{"formula": "disordered RuO2 layer on Ru(0001), with 3.8 OH per nm² (a model of ruthenium's native oxide), carrying the product of MoCl5 → MoCl4* + Cl*", "case": "reaction MoCl4* + H2 → MoHCl3* + HCl, slab cell with a surface area of 1.57 nm²", "xc": "r²SCAN+rVV10", "remark": "one patch of a glass that a learned potential made; the precursor's own reaction is doubtful", "newly formed Mo-H bond length in the product [Å]": 1.70}
{"formula": "Si(100)-(2×1), with one H on each dimer atom, carrying the product of Mo(cht)(CO)3 → Mo(cht)(CO)2* + CO", "case": "reaction Mo(cht)(CO)2* + H2 → Mo(cht)(CO)(H2)* + CO, slab cell with a surface area of 1.18 nm²", "xc": "r²SCAN+rVV10", "newly formed Mo-H bond length in the product [Å]": 1.82}